Simulation summary

V_O with 2 added F near the m-HfO$_{2}$(001)/a-SiO$_{2}$ interface, 6.2 Å into the amorphous SiO2 from interface 1 by DFT-HSE06 (remark: one site in one model; includes a wider rearrangement of the stack; not checked against measurements) => binding energy (positive if bound) relative to 2 separate atoms of interstitial F 4.7 Å into the amorphous SiO2 (Fermi level at the VBM of monoclinic HfO2) 4.13 eV, binding energy (positive if bound) relative to 2 separate atoms of interstitial F 4.7 Å into the amorphous SiO2 (Fermi level at mid-gap of monoclinic HfO2) 4.13 eV